Q: What does HSE06 on r2SCAN geometries give for an O atom (bonded to 2 In and 1 Ga at 1.84 to 2.08 Å) in amorphous InGaZnO4 cooled from the melt at 270 K/ps (quenched sample no. 7, free of defects) (remark: such values missed their lab check; a learned potential made the glass)?
A: The quadrupole coupling C_Q of ¹⁷O is 5.57 MHz.

Task: estimate the HSE06 on r2SCAN geometries result for an O atom (neighbours Ga at 1.86 Å (which has 4 O), Ga at 1.98 Å (4 O), Zn at 2.06 Å (4 O), Zn at 2.08 Å (4 O); 3.01 Å from the defect) at an O vacancy (charge 0; the missing O was bonded to 2 Ga and 1 Zn; nearest metals Ga at 1.3 Å, Ga at 1.7 Å, Zn at 2.3 Å, Ga at 3.1 Å and Zn at 3.1 Å) in amorphous oxide with a metal composition of In:Ga:Zn = 1:3:6 (remark: such values missed their lab check; a learned potential made the glass).
Answer: quadrupole coupling C_Q of ¹⁷O -3.48 MHz and field-gradient asymmetry η 0.20

Q: What does HSE06 on r2SCAN geometries give for an O atom (bonded to 1 In and 2 Ga at 1.88 to 2.11 Å) in amorphous oxide with a metal composition of In:Ga:Zn = 4:2:3 (quenched sample no. 5, free of defects) (remark: such values missed their lab check; a learned potential made the glass)?
A: The quadrupole coupling C_Q of ¹⁷O is 4.82 MHz.

Q: What does r²SCAN give for an O atom (bonded to 2 In and 1 Ga at 2.02 to 2.10 Å) in amorphous ternary oxide containing indium and gallium in a mole ratio of 1 to 1 (quenched sample no. 1, free of defects) (remark: such values missed their lab check; a learned potential made the glass)?
A: The quadrupole coupling C_Q of ¹⁷O is 3.80 MHz and the field-gradient asymmetry η is 0.84.

Q: What does HSE06 on r2SCAN geometries give for an O atom (bonded to 2 Ga and 1 Zn; 3.64 Å from the defect) at an O vacancy (charge 0; the missing O was bonded to 2 Ga and 1 Zn; nearest metals Ga at 1.6 Å, Ga at 1.8 Å, Zn at 2.5 Å, Ga at 3.0 Å and Ga at 3.3 Å) in amorphous Ga-Zn oxide (Ga:Zn = 5:1) (remark: such values missed their lab check; a learned potential made the glass)?
A: The quadrupole coupling C_Q of ¹⁷O is 5.67 MHz.

Task: estimate the HSE06 on r2SCAN geometries result for an O atom (neighbours Zn at 1.88 Å (which has 4 O), Zn at 2.14 Å (4 O), In at 2.16 Å (6 O), In at 2.23 Å (5 O); 2.4 Å from the defect) at interstitial H (charge -1; as H on metal; nearest metals Zn at 1.8 Å, In at 1.9 Å, In at 2.8 Å, Zn at 3.1 Å and Ga at 3.3 Å) in amorphous oxide with a metal composition of In:Ga:Zn = 3:1:2 (remark: such values missed their lab check; a learned potential made the glass; usually not the lowest form at this charge).
Answer: quadrupole coupling C_Q of ¹⁷O 2.70 MHz and field-gradient asymmetry η 0.45

Q: What does HSE06 on r2SCAN geometries give for an O atom (bonded to 3 In and 1 Zn; 2.45 Å from the defect) at an O vacancy (charge +2; the missing O was bonded to 3 In and 1 Zn; nearest metals Zn at 2.3 Å, In at 2.3 Å, In at 2.4 Å, In at 2.7 Å and Zn at 3.1 Å) in amorphous oxide with a metal composition of In:Ga:Zn = 10:1:1 (remark: such values missed their lab check; a learned potential made the glass)?
A: The quadrupole coupling C_Q of ¹⁷O is -4.28 MHz.

Task: estimate the r²SCAN result for an O atom (bonded to 2 In and 2 Zn; 2.51 Å from the defect) at interstitial H (charge -1; as H on metal; nearest metals Zn at 1.6 Å, In at 2.0 Å, Zn at 2.8 Å, Zn at 3.5 Å and Zn at 3.6 Å) in amorphous oxide with a metal composition of In:Ga:Zn = 2:1:2 (remark: such values missed their lab check; a learned potential made the glass; usually not the lowest form at this charge; the sign means little, as η is near 1).
Answer: quadrupole coupling C_Q of ¹⁷O -1.93 MHz and field-gradient asymmetry η 0.96

Q: What does LAK on r2SCAN geometries give for an O atom (bonded to 2 In, 1 Ga and 1 Zn; 2.78 Å from the defect) at an O vacancy holding one H (charge -1; as H on metal; the missing O was bonded to 1 In, 1 Ga and 1 Zn; nearest metals In at 2.2 Å, In at 2.6 Å, Ga at 3.3 Å, Zn at 3.6 Å and Ga at 3.8 Å) in amorphous oxide with a metal composition of In:Ga:Zn = 2:1:1 (remark: such values missed their lab check; a learned potential made the glass; it may ionize in a larger cell; metals trap two of the electrons, and in HSE06 such forms are almost never as stable as charge +1; includes a lasting rearrangement of the glass)?
A: The quadrupole coupling C_Q of ¹⁷O is 3.26 MHz.

Task: estimate the HSE06 on r2SCAN geometries result for an O atom (bonded to 1 In, 1 Ga and 1 Zn at 1.87 to 2.18 Å) in amorphous oxide with a metal composition of In:Ga:Zn = 5:1:3 (quenched sample no. 2, free of defects) (remark: such values missed their lab check; a learned potential made the glass).
Answer: quadrupole coupling C_Q of ¹⁷O 3.81 MHz

Task: estimate the LAK on r2SCAN geometries result for an O atom (bonded to 3 In; 2.82 Å from the defect) at an O vacancy holding two H (charge +2; as one H on metal and a hydroxyl; the missing O was bonded to 3 Ga; nearest metals Ga at 1.8 Å, Ga at 2.4 Å, Ga at 2.8 Å, Ga at 2.9 Å and Ga at 3.1 Å) in amorphous In-Ga-Zn oxide (In:Ga:Zn = 1:4:1) (remark: such values missed their lab check; a learned potential made the glass).
Answer: quadrupole coupling C_Q of ¹⁷O 5.76 MHz

Q: What does LAK on r2SCAN geometries give for an O atom (bonded to 1 In and 3 Zn; 3.90 Å from the defect) at an O vacancy (charge +2; the missing O was bonded to 4 Zn; nearest metals Zn at 1.9 Å, Zn at 2.3 Å, Zn at 2.3 Å, Zn at 2.6 Å and Zn at 3.1 Å) in amorphous ternary oxide containing indium and zinc in a mole ratio of 1 to 5 (remark: such values missed their lab check; a learned potential made the glass; the sign means little, as η is near 1)?
A: The quadrupole coupling C_Q of ¹⁷O is -1.86 MHz.

Task: estimate the r²SCAN result for an O atom (bonded to 2 Ga and 1 Zn; 3.82 Å from the defect) at interstitial H (charge -1; as a hydroxyl; nearest metals Ga at 2.4 Å, Zn at 2.4 Å, Ga at 2.7 Å, Ga at 2.8 Å and Ga at 2.8 Å) in amorphous ternary oxide containing gallium and zinc in a mole ratio of 1 to 1 (remark: such values missed their lab check; a learned potential made the glass; metals trap two of the electrons, and in HSE06 such forms are almost never as stable as charge +1; includes a lasting rearrangement of the glass).
Answer: quadrupole coupling C_Q of ¹⁷O 3.86 MHz and field-gradient asymmetry η 0.42

Q: What does HSE06 on r2SCAN geometries give for an O atom (bonded to 2 In and 1 Ga; to 3 In and 1 Zn without the defect; 2.42 Å from the defect) at an O vacancy (charge +2; the missing O was bonded to 2 In and 2 Ga; nearest metals In at 2.2 Å, Ga at 2.2 Å, Ga at 2.3 Å, In at 2.4 Å and In at 3.0 Å) in amorphous oxide with a metal composition of In:Ga:Zn = 3:2:1 (remark: such values missed their lab check; a learned potential made the glass; includes a lasting rearrangement of the glass)?
A: The quadrupole coupling C_Q of ¹⁷O is 4.87 MHz.

Q: What does HSE06 on r2SCAN geometries give for an O atom (bonded to 1 Ga and 3 Zn; 3.47 Å from the defect) at interstitial H (charge +1; as a hydroxyl; nearest metals Ga at 2.4 Å, Zn at 2.5 Å, Zn at 2.8 Å, Zn at 2.9 Å and Zn at 2.9 Å) in amorphous oxide with a metal composition of In:Ga:Zn = 1:3:2 (remark: such values missed their lab check; a learned potential made the glass)?
A: The quadrupole coupling C_Q of ¹⁷O is -2.72 MHz.

Task: estimate the r2SCAN with semicore states result for an O atom (bonded to 3 Ga at 1.85 to 1.99 Å) (the higher in coupling of 2 such) in Ga2O3 in the amorphous state (quenched sample no. 3, free of defects) (remark: such values missed their lab check; a learned potential made the glass).
Answer: quadrupole coupling C_Q of ¹⁷O 4.77 MHz